Computed values

Within G₀W₀@r2SCAN, before the exciton, alpha-Al$_4$SiC$_4$ is found to have a calculated band gap by G0W0, before the exciton of 2.20 eV.

Within r2SCAN+rVV10, SnYb (space group P4/mmm, #123) is found to have a bulk modulus of 54 GPa.